rutile GeO2:W (P42/mnm) with W_Ge on 6.25% of Ge sites, 2.2×10²¹ cm⁻³, q = 0 dopants in a periodic supercell, undoped-host r2SCAN lattice parameters, site symmetry D2h, scalar-relativistic | r²SCAN (remark: not checked against measurements; another form is close in energy, and other methods may prefer it; the band is ill-defined, so it's taken as rigid; dopant states pin the Fermi level, so the carrier count is an estimate) | Fermi level above the conduction band edge: 0.167 eV
NH2O⁻ etching step breaking the Si-H bond of Si(OH)-H on an edge of a ten-atom silicon cage cluster (H-capped, (100)-face-like), aqueous, 3 extra explicit H2O, [etchant] = 1 M, associative pathway | ωB97M-V/SMD//B3LYP-D4 (remark: this method missed its lab check) | electronic energy of the reactant complex relative to the separated reactants: -89.1 kJ/mol | electronic energy of the first transition state relative to the separated reactants (Si-O forms and H transfer): -52.2 kJ/mol | electronic energy of the intermediate relative to the separated reactants (adduct): -88.4 kJ/mol | electronic energy of the second transition state relative to the separated reactants (Si-H breaks and 2 H transfers): -24.0 kJ/mol | electronic energy of the product complex relative to the separated reactants: -133.1 kJ/mol
gaseous MoCl5(hmds), name: (bis(trimethylsilyl)amido)pentachloromolybdenum | binary-encounter-Bethe (BEB) theory on G0W0 levels//ωB97X-D3(BJ) (remark: not checked against measurements) | total electron-impact ionization cross section at 70 eV: 51.4 Å² | total electron-impact ionization cross section at 100 eV: 49.1 Å² | total electron-impact ionization cross section at 200 eV: 37.8 Å² | total electron-impact ionization cross section at 500 eV: 21.7 Å² | total electron-impact ionization cross section at 1000 eV: 13.0 Å²
a Ga vacancy near the interface of pseudomorphic Al0.5Ga0.5N on GaN(0001), 1.0 Å into the Al0.5Ga0.5N from interface 2, the N face, (000-1), of GaN against Al0.5Ga0.5N, at a site bonded to 4 N | r²SCAN (remark: one site in one model; one charge is only metastable; a broken-symmetry spin state; the same calculation in HSE06 missed its lab check) | transition level above valence band of GaN (+1/0): -0.06 eV